formula  theory  remark  electron barrier [eV]  hole barrier [eV]  measured
P6_3mc GaN(11-20) contacted by P6_3/mmc Mg(0001), lattice match 4  r2SCAN+rVV10 with HSE06 band edges  this method failed a lab check: a barrier's change between two metals on one substrate  1.34  1.86  Mg on GaN: Schottky barrier for electrons 0.77 eV (n-type, ion sputtered and annealed, XPS), Schottky barrier for holes 1.92 eV (ion sputtered and annealed surface, XPS)
Pnma LaYO3(100) contacted by Fm-3m Pd(110)  r2SCAN+rVV10 with HSE06 band edges  this method failed a lab check: a barrier's change between two metals on one substrate  3.64  2.72  -
ML MoSSe (Se side down) contacted by RuAl(110)  r2SCAN+rVV10 with HSE06 band edges  this method failed a lab check: a barrier's change between two contacts, against spectra  0.916  1.03  -
InGaP2(001)/TaC interface  r2SCAN with HSE06 band edges  this method failed a lab check: a barrier's change between two contacts on one III–V crystal; this method failed a lab check: a barrier's change between two nitrides or other such compounds on Si or Ge  0.691  1.04  -